{"compound": "erbium iodide (Er4I5)", "space_group": "C2/m", "method": "r2SCAN+rVV10", "bulk modulus B [GPa]": 26.1}
{"compound": "SrMn3O6", "space_group": "Cc", "method": "r2SCAN+U", "rate of change of the band gap with pressure [meV/GPa]": -0.3, "calculated change in band gap per unit volumetric strain [eV]": 0.03, "calculated volume deformation potential of the minimum direct band gap [eV]": 0.35, "d ln μ/d ln V of the magnetic moment μ": 0.15, "bulk modulus B [GPa]": 95.8}